We ran a collision-limit estimate on r²SCAN-D4//PBE0-D3(BJ) on the gas-phase reaction BF3(OH2) → BF3 + H2O (remark: not checked against measurements) and found that its maximum possible log10 k∞ at 200 °C, k∞ in s⁻¹ is 12.6.
We ran HSE06 on r²SCAN geometries on an O atom (bonded to 3 In; 3.81 Å from the defect) at an O vacancy holding one H (charge +1; as H on metal; the missing O was bonded to 1 In, 1 Ga and 1 Zn; nearest metals Zn at 1.9 Å, In at 2.2 Å, Zn at 2.7 Å, Ga at 2.9 Å and In at 3.2 Å) in low-density amorphous InGaZnO4 (5.24 g/cm³) (remark: such values missed their lab check; a learned potential made the glass) and found that its ¹⁷O quadrupolar coupling constant C_Q is 4.95 MHz.
When a shorted capacitor of wurtzite Al0.67Sc0.33N (0001) between V(001) electrodes (8 cation planes thick, ordered alloy with zigzag chains of the rarer cation, bcc V strained to fit the film, single domain) is calculated with PBEsol on r²SCAN+rVV10 geometries (remark: the same calculation in r2SCAN+rVV10 missed its lab check; the electrode is strained by up to 5.4%; an interface reacted; a band edge is near the Fermi level in r2SCAN+rVV10, so carriers may spill into the film; includes any change in the interface's bonding), the change in electron Schottky barrier height on polarization reversal (P away from minus toward the electrode) is 0.73 eV.
We ran transition-state theory on r²SCAN+rVV10 on the reaction N-H* + MoO2Cl2 → N-MoO2Cl* + HCl at a full inhibitor layer of butyltrihydroxysilane (bound by Si(nBu)(OH)3 + NH2* → SiC4H11O3* + NH3; 3.4 per nm²), less one molecule per cell, on amorphous Si3N4 surface with 4.3 NH2 nm⁻² and 4.3 NH nm⁻² (A = 1.16 nm², P = 10 Pa) (remark: not checked against measurements; an unconfirmed saddle; its edge-sharing tetrahedra may be unusually reactive; one patch of a glass that a learned potential made; the reference layer relaxed to a lower form; the separated products may be too high; the slab has a lower form; with estimated vibrations) and found that its lg(r_net / s⁻¹) per site, competing pathways excluded, T = 250 °C is 2.5, its lg(r_net / s⁻¹) per site, competing pathways excluded, T = 400 °C is 2.4 and its lg(r_net / s⁻¹) per site, competing pathways excluded, T = 550 °C is 2.2.
When the (101) crystal face of the monoclinic P21/c polymorph of ZrO2 (with water at a chemical potential of -1.5 eV from a free molecule's energy at 0 K, lowest termination found) is calculated with r²SCAN+rVV10 (remark: not checked against measurements), the surface energy is 1.94 J/m² and the water coverage is 0 H2O per nm².
When an oxygen–boron defect pair (O_i–B_C) in 4H-SiC (space group P63mc) (4H polytype, charge 0, spin 1/2, on the hexagonal site of C, about Cs symmetry, nucleus: C with 4 Si at 1.88 to 1.91 Å, 2.92 Å from the atom with the most spin) is calculated with PBEsol on HSE06 geometries (remark: this charge is never the stable one), the isotropic ¹³C hyperfine coupling constant is 82.9 MHz, the dipolar ¹³C hyperfine coupling constant T (A∥ = a_iso + 2T) is 9.62 MHz and the Voronoi atomic spin population ρ is 0.110 electrons.
We ran HSE06 (partly with r²SCAN force constants) + T-matrix and Boltzmann transport on a substitutional zinc dopant (Zn_Si) in Si (defects of charge -2, ignoring scattering from mobile carriers) (remark: the same calculation in r2SCAN missed its lab check on dopants that give free carriers) and found that its κ_ph (T = 300 K, n_def = 1 × 10¹⁷ cm⁻³) is 173 W m-1 K-1, its phonon heat conductivity for 1 × 10¹⁸ defects per cubic centimetre at 300 K is 169 W m-1 K-1, its lattice thermal conductivity (LTC) with 1 × 10^19 defects/cm^3 at T = 300 K is 148 W m-1 K-1, its lattice thermal conductivity (LTC) with 1 × 10^20 defects/cm^3 at T = 300 K is 92.5 W m-1 K-1 and its κ_lat(300 K) at a defect concentration of 1×10²¹ cm⁻³ is 38.8 W m-1 K-1.
We ran r²SCAN+rVV10//rev-vdW-DF2 on Ru(CO)4 on C2H5-covered, Al-terminated RuAl(100) (C2H5 coverage 3.7 nm⁻²) (cell cross-section 1.07 nm^2) (remark: the same calculation in rev-vdW-DF2 missed its lab check on clean surfaces; it may split as it lands) and found that its E_ads (negative if bound) is -2.71 eV and its change in E_ads with respect to the pristine surface (positive = less strongly bound) is 0.44 eV.
We ran binary-encounter-Bethe (BEB) theory on Hartree-Fock orbitals with an ωB97M-V threshold on gaseous Ag(PMe3) (name: (trimethylphosphine)silver) (remark: not checked against measurements; Hartree-Fock's electronic state may differ from DFT's) and found that its total electron impact ionisation cross-section at 8 eV is 1.91 Å², its total electron impact ionisation cross-section at 10 eV is 2.78 Å², its total electron impact ionisation cross-section at 12 eV is 3.59 Å², its total electron impact ionisation cross-section at 15 eV is 4.93 Å², its total electron impact ionisation cross-section at 20 eV is 8.19 Å² and its total electron impact ionisation cross-section at 30 eV is 13.0 Å².
We ran r²SCAN+rVV10//rev-vdW-DF2 on the bond scission step SiH4* → SiH3* + H* on the Co/Si-terminated (100) facet of CoSi decorated with Co adatoms at 20.5 nm⁻² (cell cross-section 1.17 nm^2) (remark: the same calculation in rev-vdW-DF2 missed its lab check on clean surfaces' barriers; the energy of spin polarization is rev-vdW-DF2's; the barrier may be too low, as DFT didn't follow the whole path; the slab's lower magnetic state isn't used) and found that its energy of the activated complex relative to the reactant in the gas phase is -2.14 eV.
We ran PBE0-D3(BJ)//ωB97X-D3(BJ) on the gas-phase electron-impact dissociative ionization NOI + e⁻ → O⁺ + NI + 2e⁻ (remark: not checked against measurements) and found that its thermochemical threshold E_th(0 K) is 19.25 eV.
We ran r²SCAN+rVV10 on an inhibitor layer of butanethiol (bound by BuSH → C4H9S* + ½ H2) on bare Ru(0001) (1.57 nm² cell, 0.6 molecules per nm²) and found that its work function is 4.41 eV.
We ran DFT (LDA) on the polar Pca2₁ phase of ZrO2 with 6.25 cat.% Gd and compensating vacancies on 1.56% of O sites (film orientation (001), +1% biaxial strain, single quasi-random Zr30Gd2O63 supercell, lowest unconstrained path located for switching 32 formula units) (remark: not checked against measurements) and found that its energy barrier for polarization reversal is 17.5 meV per formula unit.
We ran DFT (r2SCAN) on a hydrogen–gallium defect pair (H_i–Ga_Al) in AlN (charge +1, atom: N with 1 H at 1.01 Å, 2 Al at 1.89 Å and 1 Ga at 1.95 Å, 1.0 Å from the defect) and found that its ground-state Bader charge of N is -1.78 e and its N Bader charge variation ΔQ with respect to the perfect lattice is 0.63 e.
We ran r²SCAN+rVV10 on wurtzite GaN with Gd on 25% of the cation sites (stress-free, one quasi-random Ga36Gd12N48 cell, single domain) and found that its frozen-ion piezoelectric stress coefficient e33 is -0.87 C/m2, its relaxed-ion minus clamped-ion piezoelectric constant e33 is 2.30 C/m2 and its clamped-ion C33 is 361 GPa.
When ion-pair dissociation of gaseous PtH into Pt⁺ and H⁻ by electron impact is calculated with CCSD(T)//ωB97X-D3(BJ) (remark: not checked against measurements), the thermochemical threshold E_th(0 K) is 11.62 eV.
When wurtzite AlN with Lu on 16.7% of the cation sites ((0001) film at 0% biaxial strain, one quasi-random Al40Lu8N48 cell) is calculated with r²SCAN+rVV10 (remark: not checked against measurements), the v_L along c at constant D is 8.21 km s⁻¹.
We ran r²SCAN+rVV10 on the band of the rock of CH3 bonded to Si (the 2nd highest in wavenumber of 3 such; 2 modes per cell) at the reacting site after the step N-H* + SiMe3(NMe2) → N-SiMe3* + HNMe2 on α-cristobalite SiO2(101) with 4.9 NH2 per nm² (1.6 nm² cell) (remark: one of several forms of this termination; the product may have lower forms) and found that its participation of the named motion in the band is 60 %.
When C_Si at the (103)[010] symmetric tilt grain boundary in C11b WSi2 (area per solute atom of 1.00 nm²) is calculated with DFT (r2SCAN) (remark: not checked against measurements), the free-surface minus interface segregation energy per solute atom (Rice-Wang, negative = embrittling), with the solute at its as-cleaved surface site is -0.67 eV, the Δ(2γ_int), solute left at its as-cleaved site is -0.11 J m⁻² and the energy to transfer the solute from a substitutional site in bulk WSi2 to the free-surface site where cleavage leaves it is -2.01 eV.
We ran B2GP-PLYP-D3(BJ)//ωB97X-D3(BJ) on the gas-phase electron-impact dissociative ionization e + TiO(OH) → Ti(OH)⁺ + O + 2e (remark: not checked against measurements) and found that its thermochemical threshold E_th(0 K) is 13.49 eV.
We ran HSE06 (relaxed in HSE06) on an O vacancy in amorphous In-Ga-Zn oxide (In:Ga:Zn = 3:1:2) (168-atom sample no. 2, Fermi level at the conduction band minimum, against ½O2) (remark: a learned potential made the glass; not checked against measurements) and found that its formation energy at the most stable site in charge state +2 is 1.70 eV and its formation energy at the most stable site in charge state 0 is 2.24 eV.
When the elementary step CHCC(C)CHCHC* + * → CCHCHC(C)CC* + H* on Ir(211) is calculated with optB88-vdW//rev-vdW-DF2 (remark: not checked against measurements), the reaction energy relative to isolated adsorbed species, without coadsorbate interactions is 0.07 eV.
We ran RPBE on tin substituting for aluminum (Sn_Al) in B2 NiAl (space group Pm-3m) (remark: not checked against measurements) and found that its one third of the trace of the isotropic elastic dipole tensor, Tr(P)/3 (positive if the defect expands the lattice) is 7.5 eV.
We ran HSE06 on r²SCAN geometries on a Ga atom (bonded to 5 O; 3.77 Å from the defect) at interstitial H (charge -1; as a hydroxyl; nearest metals Ga at 2.0 Å, Ga at 2.5 Å, Ga at 2.5 Å, Ga at 3.1 Å and Ga at 3.7 Å) in Ga2O3 in the amorphous phase (remark: such values missed their lab check; a learned potential made the glass; metals trap two of the electrons, and in HSE06 such forms are almost never as stable as charge +1; the sign means little, as η is near 1) and found that its C_Q(⁷¹Ga) is -18.5 MHz.